r2SCAN+rVV10 predicts that the etch step (*Si)GeH2(OH) → *Si(OH) + GeH2(g) (GeH2 leaving) on Si(111), with one H on each top Si atom (1.15 nm² cell) (remark: the saddle covers only part of the step; so low a frequency is only rough) has a lower-bound value of the transition structure's imaginary frequency of 156 1/cm.
r2SCAN+rVV10 gives the reaction O-Zr(C5H5)(NMe2)2* + H2O + H2O → O-Zr(C5H5)(NMe2)(OH)* + HNMe2 + H2O (co-reactant's ligand exchange; following O-H* + ZrCp(NMe2)3 → O-Zr(C5H5)(NMe2)2* + HNMe2; the grafted Zr is bonded to one O of the surface) on α-cristobalite SiO2(101) with single silanols (one OH per surface Si) at 4.9 per nm² (in-plane supercell area 1.63 nm²) a lower bound on the imaginary mode frequency at the first-order saddle point of 294 1/cm.